DFT results

BaMnRhO6 [P312] / r²SCAN / modulus of rigidity (G): 40.1 GPa / Young's modulus (Y): 106 GPa / lateral contraction ratio ν: 0.33 / density: 5.07 g/cm^3 / bulk modulus under hydrostatic loading: 96.0 GPa / elastic anisotropy (universal index): 1.1